Computed values

According to r2SCAN+rVV10, the etch step (*Si)SiBr3 + HF(g) → *SiH + SiBr3F(g) (HF breaking the last Si-Si back bond) on Si(111) surface with each topmost Si atom bonded to one H atom (1.15 nm² cell) has a ZPE correction to E_ads (before reaction) of 0.04 eV and a change in zero-point energy from isolated reactants to isolated products of 0.02 eV.
At the r2SCAN+rVV10 level, the ligand transfer F* + SiCl4 → Cl* + SiFCl3, which hands Cl to a top Zr atom (originally bonded to 5 F and 3 O; already with 2 Cl in place of as many F) on fluorinated monoclinic ZrO2(-111), with 18.0 F per nm² (1.33 nm² cell) (remark: the starting surface has a lower form; the surface is metastable, as it has a lower form) shows a zero-point energy correction to the pre-reaction adsorption energy of 0.01 eV and a change in zero-point energy from the separated reactants to the separated products of 0.01 eV.
According to r2SCAN+rVV10, the reaction InCl3(g) → InCl2* + Cl* (dissociative adsorption; InCl2 goes to the Ge rest atom and Cl to the Ge adatom) at an adatom and the nearest rest atom (bare Ge and bare Ge) on 2×2 adatom structure of clean Ge(111) (1.66 nm² cell) has a ΔZPE_ads before reaction of 0.02 eV and a ZPE correction to the reaction energy, separated reactants → product of 0.03 eV.
At the r2SCAN+rVV10 level, the ligand transfer F* + TaCl5 → Cl* + TaFCl4, which hands Cl to a top La atom (originally bonded to 9 F) on (0001) surface of LaF3 (1.33 nm² cell) (remark: other bonds change too) shows a zero-point energy correction to the pre-reaction adsorption energy of 0.03 eV and a change in zero-point energy from the separated reactants to the separated products of 0.01 eV.
At the r2SCAN+rVV10 level, the etch step (*N)3SiF + H(g) → (*N)2SiF• + *NH (H• breaking the Si-N back bond, from the N side) on a-Si3N4 slab carrying 4.3 F and 4.3 NH per nm² of surface (at a site with one Si that starts bonded to F at 1.58, N at 1.73, N at 1.77 and N at 1.80 Å, whose 1.73 Å bond breaks, 1.16 nm² cell) (remark: one patch of a glass that a learned potential made; one site of one small amorphous model; the surface is metastable, as it has a lower form) shows a ZPE correction to E_ads (before reaction) of 0.1 eV.
According to r2SCAN+rVV10, the reaction O-H* + SiCl4 → O-SiCl3* + HCl (first ligand exchange) on hydroxylated bixbyite In2O3(111) at a bridging-OH density of 3.4 nm⁻² (1.78 nm² cell) (remark: includes a rearrangement of the surface) has a ZPE correction to E_ads (before reaction) of 0.04 eV.
According to r2SCAN+rVV10, the etch step (*Si)3CH + F(g) → (*Si)3C• + HF(g) (F• taking H) on 4H-SiC(000-1):H (1 ML, one H per top C atom) (0.98 nm² cell) (remark: on the hexagonally stacked one of this polytype's two terraces; the gas has taken charge in one state, which semilocal DFT tends to put too low) has a zero-point energy correction to the pre-reaction adsorption energy of -0.02 eV.
According to r2SCAN+rVV10, the reaction TiCl4 → TiCl3* + Cl* (dissociative adsorption) on Re(0001) clean surface (1.05 nm² cell) has a ΔZPE_ads before reaction of 0.01 eV.
At the r2SCAN+rVV10 level, the reaction N-H* + SiCl4 → N-SiCl3* + HCl (first ligand exchange) on AlN(10-10) with NH2 on every surface Al and H on every surface N, one per atom (0.93 nm² cell) shows a ΔZPE_ads before reaction of 0.09 eV and a zero-point correction to ΔE_rxn, from the separated reactants to the separated products of -0.11 eV.
At the r2SCAN+rVV10 level, the ligand transfer F* + Hhfac → hfac* + HF, which hands hfac to a top Ca atom (originally bonded to 7 F) on (111) surface of CaF2 (1.52 nm² cell) shows a zero-point energy correction to the pre-reaction adsorption energy of 0.03 eV and a change in zero-point energy from the separated reactants to the separated products of -0.09 eV.
At the r2SCAN+rVV10 level, the reaction Ga(CH3)3(g) → Ga(CH3)2* + CH3* (dissociative adsorption; Ga(CH3)2 goes to the Ge atom and CH3 to the Sn atom) at neighbouring atoms of two dimers in one row (bare Ge and bare Sn) on otherwise H-covered Ge(001) with a (2×1) reconstruction (2.56 nm² cell) shows a ΔZPE_ads before reaction of 0.00 eV and a ZPE correction to the reaction energy, separated reactants → product of 0.03 eV.
According to r2SCAN+rVV10, the reaction N2H4(g) + Cl* → N2H3* + HCl(g) (exchange with a surface group; the molecule's H atom bonds to the surface group's Cl atom, and the rest of the molecule stays on the surface) at a surface Ga atom on (11-20) face of GaN, otherwise bare (a neighbouring N bears H, 1.14 nm² cell) has a ZPE correction to E_ads (before reaction) of 0.10 eV and a zero-point vibrational energy (ZPVE) correction to the energy of reaction, from separated reactants to separated products of -0.14 eV.
According to r2SCAN+rVV10, the reaction Ga(CH3)3(g) → Ga(CH3)2* + CH3* (dissociative adsorption; Ga(CH3)2 goes to the N atom and CH3 to the Ga atom) at two bonded surface atoms (bare Ga and bare N) on Al0.5Ga0.5N(10-10) surface without adsorbates (1.27 nm² cell) (remark: one random arrangement of the alloy) has a ΔZPE_ads before reaction of 0.08 eV and a ZPE correction to the reaction energy, separated reactants → product of 0.08 eV.
At the r2SCAN+rVV10 level, the etch step (*O)2SiF2 + CF3(g) → (*O)SiF2• + *OCF3 (CF3• breaking the Si-O back bond, from the O side; once the site has reacted with 1 HF) on (101) surface of α-cristobalite SiO2 with 4.9 fluorine atoms per square nanometer (1.63 nm² cell) shows a ZPE correction to E_ads (before reaction) of 0.02 eV.
According to r2SCAN+rVV10, the etch step COF2(g) → COF (on 1 P) + F (on 1 In) (COF2 breaking its C-F bond) on unpassivated InP(110) surface (1.47 nm² cell) (remark: the adsorbed state is a chemically bound adduct; the path starts from an adduct) has a zero-point energy correction to the pre-reaction adsorption energy of -0.01 eV.
At the r2SCAN+rVV10 level, the reaction B2H6 → H* + B2H5* (dissociative adsorption) on Mo(110) clean surface (1.12 nm² cell) shows a ΔZPE_ads before reaction of -0.08 eV and a ZPE correction to the reaction energy, separated reactants → product of -0.10 eV.